DFT results

According to r²SCAN+rVV10, the (100) surface of rammelsbergite (NiAs2) (Pnnm) (7.1 Å film) (remark: doubtful: it includes the strain energy of another functional's geometry) has a surface formation energy of 1.58 J/m^2.
At the r²SCAN+SOC level, rhombohedral AgAu2RhSc4(11-20) (No. 166) (11.8 Å thick layer) (remark: doubtful: it includes the strain energy of another functional's geometry) shows a surface formation energy of 1.23 J/m^2.
At the DFT (PBEsol) level, rhombohedral LaKS2(11-20) (No. 166) (10.6 Å thick layer) shows a surface formation energy of 0.72 J/m^2.
At the DFT (PBEsol) level, orthorhombic ZnSr(001) (No. 62) (6.2 Å thick layer) shows a surface formation energy of 0.57 J/m^2.
At the PET-OMat-S (machine-learned potential) level, cubic CoRuZrHf(110) (No. 216) (6.7 Å thick layer) shows a surface formation energy of 1.73 J/m^2.
According to HSE06 hybrid DFT, the (100) surface of Sc2Ni2Si (Immm) (5.8 Å film) (remark: doubtful: it includes the strain energy of another functional's geometry) has a surface formation energy of 1.88 J/m^2.
According to HISS, trigonal BiMnCsCl6(11-20) (No. 149) (6.8 Å thick layer) (remark: doubtful: it includes the strain energy of another functional's geometry) has a surface formation energy of 0.10 J/m^2.
At the HSE06 hybrid DFT level, trigonal InPd3Hf2(10-10) (No. 164) (4.0 Å thick layer) (remark: doubtful: it includes the strain energy of another functional's geometry) shows a surface formation energy of 1.58 J/m^2.